## Cs2AgRhF6 in Fm-3m
DFT-r2SCAN results
cell volume per atom: 17.3 Å³ per atom

## B2NP in P-4m2
DFT-HSE06 results
calculated electronic band gap: 2.18 eV

## Ta2Nb3VC6 in P3m1
DFT-r2SCAN results
D(E) averaged from about 0.4 eV below to about 0.4 eV above E_F: 0.372 states/eV per atom

## GeSi7C2 in R3m
PET-MAD-S 1.6 (machine-learned potential) results
incompressibility: 109 GPa

## CdInGaSnAs4 in I-4
HISS results
conduction-band effective mass: 0.05 m_0

## AuPd2Sn in I-4m2
PET-OMat-S (machine-learned potential) results
cell volume per atom: 17.3 Å³ per atom

## NaBiTi2O6 in P4mm
DFT-r2SCAN results
a-axis length: 5.358 angstrom
ρ: 5.567 g/cc
mean nearest-neighbour distance: 1.945 angstrom
measured: Na0.5Bi0.5TiO3 (alloy, rhombohedral perovskite, R3c): density 6.01 g/cm³ (ceramic, X-ray density, powder XRD Rietveld)

## Pb3P4 in P-43m
DFT-r2SCAN results
ρ: 6.394 g/cc
mean nearest-neighbour distance: 2.647 angstrom
a-axis length: 5.785 angstrom
average of the 4 shortest interatomic distances from the Pb site: 2.647 angstrom

## Bi2Ti4O11 in C2/m, biaxially strained by -2% in the (001) plane
DFT-HSE06 results
calculated electronic band gap: 3.62 eV
measured: unstrained Bi2Ti4O11 (monoclinic, C2/c): optical gap 3.24 eV (powder, UV-Vis diffuse reflectance)

## Ag2ZnSiS4 in Pc, uniaxially strained by -1% along [001]
DFT-r2SCAN results
strain energy: 0.343 meV per atom
applied uniaxial stress (σ > 0 for tension): -0.523 GPa

## AgNiZn2 in P4/mmm, keeping the RhNiZn2 lattice
DFT-PBEsol results
lowest optical-branch frequency at the BZ center (negative for an imaginary mode): 56.79 cm^-1

## MgCu2GeSe4 in I-42m, uniaxially strained by -3% along [001]
DFT-r2SCAN results
remark: without LO-TO splitting
ω_max(Γ): 283 cm^-1

## Lu2B in Fm-3m
optB86b-vdW+U+SOC results
D(E) averaged from about 0.2 eV below to about 0.2 eV above E_F: 0.782 states/eV per atom

## Na2SnCl4F2 in C2/m
DFT-PBEsol results
conduction-band effective mass: 0.60 m_0

## Sr2ZrTiO6 in C2/m
DFT-PBEsol results
Θ_D (elastic): 498.7 K

## Na3In2GaO6 in P-31m, uniaxially strained by -2% along [0001]
DD-PBE0 results
calculated lowest direct band-gap energy E_dir: 5.068 eV